Within rev-vdW-DF2, the band of the antisymmetric Mo-Cl stretch of Cl bonded to Mo (mixed with the motion of the slab's own bonds; 2 modes per cell) at the reacting site after the step Si-H* + MoOCl4 → Si-MoOCl3* + HCl on (2×1)-reconstructed Si(100) surface with each dimer atom capped by a single H (1.2 nm² cell) (remark: not checked against measurements; the product may have lower forms; less sure, as it couples to atoms that were held) is found to have a surface-normal component of the infrared intensity per cell of 3.4 km/mol.